formula & symmetry & case & method & distance between the Ag-Sn neighbours that the load stretches most (at 0% shear strain) [Å] & distance between the Ag-Sn neighbours that the load stretches most (at 1.4% shear strain) [Å] & distance between the Ag-Sn neighbours that the load stretches most (at 3.5% shear strain) [Å] & distance between the Ag-Sn neighbours that the load stretches most (at 7% shear strain) [Å] & distance between the Ag-Sn neighbours that the load stretches most (at 8.8% shear strain) [Å] & distance between the Ag-Sn neighbours that the load stretches most (at 9.6% shear strain) [Å] \\
\hline
Ag3 Sn1 & Pmmn, orthorhombic & D0a, axes ordered b < c < a, shear system (010)[001] with the remaining five stress components relaxed & r²SCAN & 2.994 & 3.016 & 3.063 & 3.144 & 3.187 & 3.214 \\